First-principles data

compound  space group  functional  remark  E_f [eV/atom]  experiment
GeSiAs2O  Cc  r²SCAN  doubtful: it includes the strain energy of another functional's geometry  -0.59  -
In3MnF6  P4/mnc  PBE+U  -  -2.31  -
Sn3GeSi2N8  Pm  PET-OMAD-S (machine-learned potential)  -  -0.25  -
Sc5InN6  C2/m  PET-OMat-S (machine-learned potential)  -  -1.58  -
Ga2SeTe2  R-3m, No. 166  DFT-LDA  -  -0.24  -
β-Ga2O3  C2/m  SevenNet-0+D3(BJ) (machine-learned potential)  -  -1.96  formation enthalpy -1080 kJ/mol (298 K)
NiFe  R-3m  r²SCAN  doubtful: it includes the strain energy of another functional's geometry  0.01  -
geikielite (TiMgO3)  R-3, No. 148  DFT-LDA  -  -3.37  formation enthalpy -1572.8 kJ/mol (geikelite, 298.15 K)